DFT results

formula & space group & method & result \\
\hline
Ge2Te3 & R-3m & r2SCAN+rVV10 & field gradient Vzz (Ge) 1.30 ×10²¹ V/m²; field gradient's asymmetry (Ge) 0.00; quadrupole coupling size (Ge) 6.15 MHz; highest NQR line (Ge) 1.03 MHz \\
Ac2MgFeO6 & C2/m, No. 12 & r2SCAN+U & electrons per atom (filled shells, O 2p) 4.9; band centre from the valence band top (filled shells, O 2p) -2.60 eV \\
Y2CoNiC & P4/mmm, No. 123 & r2SCAN & electrons per atom (filled shells, C 2p) 3.4; band centre from the Fermi level (filled shells, C 2p) -3.47 eV \\
Ca3Au4Ga7 & C2/m & r2SCAN & bulk modulus 77 GPa \\
C25H28N2O12S2 & P1 & r2SCAN+rVV10 & electrons per atom (filled shells, C 2p) 2.7; band centre from the valence band top (filled shells, C 2p) -4.69 eV; electrons per atom (filled shells, H 1s) 0.6; band centre from the valence band top (filled shells, H 1s) -5.56 eV; electrons per atom (filled shells, O 2p) 4.7; band centre from the valence band top (filled shells, O 2p) -3.88 eV \\
BaSrSi4O4N4 & P1 & r2SCAN & bulk modulus 102 GPa \\
Ba2AgBi2 & C2/m, No. 12 & r2SCAN+rVV10 & mean Bader basin volume (Ba) 30.6 Å³; mean Bader basin volume (Ag) 28.5 Å³; mean Bader basin volume (Bi) 46.3 Å³ \\
scheelite thorium germanate & - & r2SCAN & computed least direct gap 4.88 eV; computed band gap with spin-orbit coupling 4.87 eV \\